{"compound": "NbAl3", "space_group": "I4/mmm", "system": "cleavage fracture on (110) planes, D022 structure, cut between atomic planes 1.35 Å apart, with Al outermost on one side and Nb and Al on the other", "method": "r2SCAN", "remark": "r2SCAN probably overstates the clean faces' magnetism", "traction (at a rigid opening of 1.05 Å) [GPa]": 26.0, "traction (at a rigid opening of 1.4 Å) [GPa]": 16.7, "traction (at a rigid opening of 1.9 Å) [GPa]": 7.43, "traction (at a rigid opening of 2.6 Å) [GPa]": 2.73, "traction (at a rigid opening of 3.6 Å) [GPa]": 0.82}
{"compound": "aqueous cleavage of the Si-N bond of Si(OSi(OH)3)(OH)2-NHSiH3 (a cluster model of nitride with silica on it) by water", "system": "associative pathway in pure water, 3 extra explicit H2O", "method": "LC-ωPBE-D3(BJ)/SMD//B3LYP-D4", "remark": "this method missed its lab check; in ωB97M-V/SMD it lies below a neighboring minimum, so is no barrier from that side", "Gibbs energy of the second transition state relative to the separated reactants (2 H transfers, 25 °C) [kJ/mol]": 59.6}
{"compound": "VN", "space_group": "P-6m2", "system": "v_V^0, rich limits from the elemental reference phases or the onset of spontaneous vacancy formation, neglecting secondary compound phases", "method": "PBEsol on r2SCAN geometries", "remark": "not checked against measurements", "formation energy (V-rich) [eV]": 4.79, "formation energy (N-rich) [eV]": 2.03}
{"compound": "bare Ir(111)", "system": "surface Ir atom (bonded to H and 9 Ir; 0.1 Å above the adsorbate-free surface's top heavy atom) beside the adsorbed product of the step Pt(MeCp)Me3 → C9H15Pt* + H* (Pt(MeCp)Me3 dissociates at a C-H bond of the ring's methyl), coverage 0.98 per nm²", "method": "r2SCAN ΔSCF on r2SCAN+rVV10 geometries", "remark": "its lab check passed, but had no case like this; the product may have lower forms", "core-level Ir 4f7/2 binding energy (from the Fermi level, calibrated to one measured line) [eV]": 60.58, "core-level Ir 4f7/2 binding-energy shift (relative to the substrate's own line) [eV]": -0.23, "initial-state part of the Ir 4f7/2 shift (relative to the substrate's own line) [eV]": -0.40, "final-state (screening) part of the Ir 4f7/2 shift (relative to the substrate's own line) [eV]": 0.17}
{"compound": "am-Al2O3 with a surface F concentration of 7.2 at./nm²", "system": "surface F atom (bonded to Al; 1.5 Å below the surface's top heavy atom)", "method": "HSE06 ΔSCF on r2SCAN+rVV10 geometries", "remark": "its lab check passed, but had no case like this; one small patch, and a learned potential made the glass; the surface is metastable, as it has a lower form", "core-level F 1s binding energy (from the vacuum level, calibrated to one measured line) [eV]": 691.82}
{"compound": "WCoB", "space_group": "Pnma", "system": "r2SCAN structure, axes b < a < c", "method": "HSE06 + Boltzmann transport with a constant mean free path", "remark": "not checked against measurements", "transverse orbital magnetoresistance Δρ/ρ (averaged over three axes, with field times mean free path at 100 T nm) [%]": 1.2, "transverse orbital magnetoresistance Δρ/ρ (averaged over three axes, with field times mean free path at 1000 T nm) [%]": 38, "longitudinal orbital magnetoresistance Δρ/ρ (averaged over three axes, with field times mean free path at 100 T nm) [%]": 0.33, "longitudinal orbital magnetoresistance Δρ/ρ (averaged over three axes, with field times mean free path at 1000 T nm) [%]": 7.7}
{"compound": "hydroxylated (-111) surface of monoclinic HfO2 with 2.3 terminal and 2.3 bridging OH groups per nm²", "system": "O atom (in ClHHfO; bonded to H and Hf, and to Hf of the surface) of the adsorbed product of the step (O)2HfCl2* + H2O → (O)2HfCl(OH)* + HCl (earlier: HfCl4 binds at O-H and loses Cl as HCl, then the grafted group loses Cl as HCl to another O-H), surface coverage 0.76 nm⁻²", "method": "HSE06 ΔSCF on r2SCAN+rVV10 geometries", "remark": "not checked against measurements; the product may have lower forms", "core-level O 1s binding-energy shift (relative to O bonded to 2 H in gaseous H2O) [eV]": -2.46}
{"compound": "Ge–Si bond oxidation in Ge(SiH3)(OH)2-SiH3 (SiGe cluster model) by aqueous H2SO5", "system": "extra explicit H2O: 3, etchant: 1 M and preassociated, oxidation: multistep", "method": "ωB97M-V/SMD//B3LYP-D4", "remark": "this method missed its lab check; a lower path may exist; ωB97M-V's barriers for Ge and SiGe are far above those from measured etch rates", "Gibbs energy barrier at 25 °C (largest rise from the reactants or any minimum reached first) [kJ/mol]": 94.3, "log10 of the Eyring rate per bond in s⁻¹ (25 °C, 1 mol/L of preassociated etchant)": -3.7}